DFT results

amorphous InGaZnO4 quenched at 3 K/ps, In atom (with a share of the trapped electrons; neighbours O at 2.07, 2.15, 2.25 and 2.35 Å; nearest metal In at 2.80 Å; 2.66 Å from the defect) at interstitial H (charge -1; as a hydroxyl; nearest metals Ga at 2.4 Å, Ga at 2.5 Å, Zn at 2.5 Å, Ga at 2.6 Å and In at 2.7 Å)
functional: HSE06 ΔSCF on r2SCAN geometries
remark: not checked against measurements; a learned potential made the glass; metals trap two of the electrons, and in HSE06 such forms are almost never as stable as charge +1; includes a lasting rearrangement of the glass; without the cell's charged background, about 0.2 eV higher per unit of positive charge
core-level In 3d binding-energy shift (relative to its element's mean in the defect-free film): -0.37 eV